Simulation summary

Calculations on KPdZrF$_7$ (Pnna) with DFT-r2SCAN yield a root-mean-square displacement of K along one axis at 298 K of 0.151 Å, a root-mean-square displacement of Pd along one axis at 298 K of 0.094 Å, a root-mean-square displacement of Zr along one axis at 298 K of 0.089 Å and a root-mean-square displacement of F along one axis at 298 K of 0.139 Å.